Computed values

| Formula | Space group | Method | Result |
|---|---|---|---|
| triclinic Ga3Bi3Te4Se2 | P-1 | MACE-MPA-0 (machine-learned potential) | ΔEf -0.27 eV atom⁻¹ |
| tetragonal RbK2OCl | P4/mbm | mBJ | E_onset (α = 10 μm⁻¹) 6.078 eV; spectral reflectance at 589 nm 3.933 %; real part of the complex refractive index at 589 nm 1.495; k at 589 nm 0.000; real part of the complex refractive index at 193 nm 1.653; k at 193 nm 0.192 |